Task: estimate the r2SCAN meta-GGA result for an O atom (neighbours Ga at 1.86 Å (which has 4 O), Zn at 1.91 Å (4 O), Zn at 1.97 Å (4 O); 2.43 Å from the defect) at interstitial H (charge 0; as H on metal; nearest metals Zn at 1.8 Å, Zn at 2.7 Å, Ga at 3.0 Å, Ga at 3.3 Å and Ga at 3.3 Å) in non-crystalline InGaZnO₄ (remark: a learned potential made the glass; this form is never the stable one in HSE06).
Answer: atomic s spin population ρ_s in the PAW sphere 0.007 electrons and spin-up minus spin-down p occupancy of the atom's PAW sphere 0.097 electrons